Computed values

Calculations on monoclinic Sr₂(HSO₄)₂(SO₄) (#15) (start: r²SCAN) with G₀W₀@r²SCAN yield a minimum direct gap from r²SCAN-based G₀W₀ of 9.60 eV and a difference between the direct and fundamental band gaps (G0W0 from r2SCAN) of 0.12 eV.
With G₀W₀@r²SCAN, we obtain for hexagonal LiSrPO4 (P63) a minimum direct gap from r²SCAN-based G₀W₀ of 7.78 eV and a difference between the direct and fundamental band gaps (G0W0 from r2SCAN) of 0.26 eV.